DFT results

formula & symmetry & system & method & remark & substitutional energy [eV] \\
\hline
ZrSnS3Se & P1 & In substituting for Sn (5-fold site), 1 in 4 & MACE-MPA-0 (machine-learned potential) & doubtful: it includes the strain energy of another functional's geometry & 0.6 \\
In₃GaSeS₃ & Pm & Pb incorporated on the In sublattice (next to 1 In and 3 S), substituted fraction x = 1/12 & r2SCAN+rVV10 & - & 1.4 \\
Ni2AgIn & P-3m1 & Mg substituting for In (6-fold site), 1 in 9 & N12 & doubtful: it includes the strain energy of another functional's geometry & 0.5 \\
Sr₃Bi₂Se₆ & R-3m & Ge incorporated on the Bi sublattice, substituted fraction x = 1/6 & r2SCAN+D3(BJ) & - & 1.3 \\
ScTi₂Co₃ & P4/mmm & Ir incorporated on the Co sublattice (13-fold site), substituted fraction x = 1/12 & r2SCAN & - & -1.4 \\
hafnium lead carbide & P6₃/mmc & P incorporated on the C sublattice, substituted fraction x = 1/8 & optB86b-vdW & doubtful: it includes the strain energy of another functional's geometry & 0.6 \\
Zr₂BiAs & P6₃/mmc & Sb incorporated on the Bi sublattice, substituted fraction x = 1/8 & r2SCAN+SOC & doubtful: it includes the strain energy of another functional's geometry & -0.7 \\
Sn3Ge4 & R-3m & Ga substituting for Ge (site 2 of 4), 1 in 24 & r2SCAN & - & 0.1 \\
Rh₇Pt & Fm-3m & Ag incorporated on the Pt sublattice, substituted fraction x = 1/4 & TM & doubtful: it includes the strain energy of another functional's geometry & 1.2 \\
Ir₃Pt & I4/mmm & Cu incorporated on the Pt sublattice, substituted fraction x = 1/8 & HSE06 & - & 0.1 \\
Sc₅O₂ & P-1 & Mo incorporated on the Sc sublattice (site 3 of 3), substituted fraction x = 1/20 & HSE06 & - & 1.5 \\
TaV₃Mo₄ & Pmmm & W incorporated on the vanadium sublattice (site 1 of 2), substituted fraction x = 1/12 & r2SCAN+SOC & - & 0.0 \\